First-principles data

I transfer to the surface (SiH2I2* → SiH2I* + I*) on the Si-terminated NbSi2(10-12) slab with a preadsorbed Cl layer of 9.1 atoms nm⁻², A = 1.53 nm² by rev-vdW-DF2 (remark: the layer has a lower arrangement that the search missed; the surface itself rearranges; counts from the reactant's rearranged layer; the top may be too high, as its layer is in a higher form than the reactant's; the search may have missed a lower arrangement of the layer; may include a further rebuilding of the surface) -> length of the breaking I-Si bond in the transition state 2.88 Å, transition-state imaginary-mode wavenumber with immobile slab atoms, sign dropped 47 1/cm, net Bader charge of the adsorbate at the transition state -0.02 e, ZPE correction to Ea,fwd -0.03 eV